{"formula": "orthorhombic ZrVSi2", "sg": "Pmc21", "case": "at the lattice parameters of ZrTiSi2", "xc": "vdW-DF-cx", "electronic density of states near the Fermi level (within about 0.2 eV) [states/eV per atom]": 0.724}
{"formula": "ZrMoN2", "sg": "R-3m", "case": "+1.5% biaxial strain in the (0001) plane", "xc": "PBEsol", "electronic density of states near the Fermi level (within about 0.2 eV) [states/eV per atom]": 0.574, "elastic strain energy [meV per atom]": 6.080, "mean in-plane normal stress in the tension-positive convention [GPa]": 5.874}
{"formula": "trigonal PdFe2", "sg": "P-3m1", "xc": "LDA", "electronic density of states near the Fermi level (within about 0.2 eV) [states/eV per atom]": 1.241, "mean magnitude of the group velocity on the Fermi surface [10⁵ m/s]": 2.437, "spin polarization around the Fermi energy [%]": -75.11, "largest single-site spin moment (m_max) [μ_B]": 2.801}
{"formula": "trigonal VSn2S6", "sg": "P-3m1", "case": "ε_[11-20] = -3%, uniaxial", "xc": "PBE+D3(BJ)", "electronic density of states near the Fermi level (within about 0.2 eV) [states/eV per atom]": 0.235, "spin polarization around the Fermi energy [%]": 88.65, "largest single-site spin moment (m_max) [μ_B]": 1.137, "elastic strain energy [meV per atom]": 7.069, "uniaxial stress (+ tensile, − compressive) [GPa]": -3.820}
{"formula": "vanadium disulfide", "case": "atomically thin sheet, uniaxial ΔL/L0 = +0.75% along the in-plane direction orthogonal to a shortest lattice vector", "xc": "LDA", "electronic density of states near the Fermi level (within about 0.2 eV) [states/eV per atom]": 0.770, "elastic strain energy [meV per atom]": 0.462, "uniaxial membrane stress (negative in compression) [N/m]": 0.765}
{"formula": "tetragonal Sr2PdZnO4", "sg": "P4/mmm", "xc": "LDA", "remark": "doubtful", "electronic density of states near the Fermi level (within about 0.2 eV) [states/eV per atom]": 0.220}
{"formula": "monoclinic In4AlN3Sb2", "sg": "Cm", "xc": "PBEsol", "electronic density of states near the Fermi level (within about 0.2 eV) [states/eV per atom]": 0.246}
{"formula": "B2 ScPt", "xc": "rev-vdW-DF2", "electronic density of states near the Fermi level (within about 0.2 eV) [states/eV per atom]": 0.588, "mean magnitude of the group velocity on the Fermi surface [10⁵ m/s]": 7.577, "Hill-averaged shear modulus GH [GPa]": 44.77, "polycrystalline Young's modulus (Hill) [GPa]": 121.8, "C11 [GPa]": 185.3, "C12 [GPa]": 125.2}
{"formula": "rhombohedral TiZrC2", "sg": "R-3m", "xc": "SCAN", "electronic density of states near the Fermi level (within about 0.2 eV) [states/eV per atom]": 0.136}
{"formula": "hexagonal titanium monoselenide", "sg": "P63/mmc", "case": "-2.4% (0001) biaxial strain", "xc": "rev-vdW-DF2", "electronic density of states near the Fermi level (within about 0.2 eV) [states/eV per atom]": 0.495, "elastic strain energy [meV per atom]": 11.73, "mean in-plane normal stress in the tension-positive convention [GPa]": -4.760}
{"formula": "SnSi6C3", "sg": "Cm", "case": "at 9 GPa", "xc": "GFN1-xTB (tight binding)", "electronic density of states near the Fermi level (within about 0.2 eV) [states/eV per atom]": 0.343}
{"formula": "tetragonal CoAgAl2", "sg": "P4/mmm", "xc": "r2SCAN", "electronic density of states near the Fermi level (within about 0.2 eV) [states/eV per atom]": 0.227, "mean magnitude of the group velocity on the Fermi surface [10⁵ m/s]": 8.937, "spin polarization around the Fermi energy [%]": 21.62, "largest single-site spin moment (m_max) [μ_B]": 0.731}
{"formula": "hexagonal LuRh3B2", "sg": "P6/mmm", "xc": "PW91", "electronic density of states near the Fermi level (within about 0.2 eV) [states/eV per atom]": 0.376}
{"formula": "tetragonal FeCo2Ni", "sg": "P4/mmm", "xc": "LDA", "remark": "doubtful", "electronic density of states near the Fermi level (within about 0.2 eV) [states/eV per atom]": 1.197, "spin polarization around the Fermi energy [%]": -14.35, "C12 [GPa]": 190.8, "νH": 0.284, "longitudinal sound velocity vl (polycrystalline) [km/s]": 6.357}
{"formula": "orthorhombic MoWO5", "sg": "Amm2", "xc": "r2SCAN", "electronic density of states near the Fermi level (within about 0.2 eV) [states/eV per atom]": 0.289}
{"formula": "tetragonal chromium niobate", "sg": "I-4m2", "xc": "vdW-DF-C09", "remark": "doubtful", "electronic density of states near the Fermi level (within about 0.2 eV) [states/eV per atom]": 0.124, "spin polarization around the Fermi energy [%]": 63.87}